Simulation summary

At the TASK level, V_In with added H near the a-HfO2/a-In2O3 interface (0.8 Å into the amorphous In2O3 from interface 1) (remark: one site in one model; shallow levels aren't counted) shows a stable defect charge at E_F − E_V = 0, with E_V that of a-In2O3 of 2 e and a stable charge q with the Fermi energy at the amorphous In2O3 conduction-band edge of -2 e.